First-principles data

| Formula | Case | Method | Remark | Mean static dielectric constant ε0 | Static k-value in the a direction | Static dielectric constant along b | Static dielectric tensor component εcc |
|---|---|---|---|---|---|---|---|
| perovskite SrTiO3 with 2 N substituting for O and 1 O vacancy per 4 formula units | most stable configuration found, fully relaxed, P1 symmetry, pseudocubic a ≤ b ≤ c, clamped single-domain values at 0 K | DFT-LDA | the same calculation in r2SCAN+rVV10 missed its lab check; the cell is polar, so this may be a frozen ferroelectric's response; omits the quantum motion that keeps real SrTiO3 non-polar | 57.3 | 55.7 | 52.3 | 64.0 |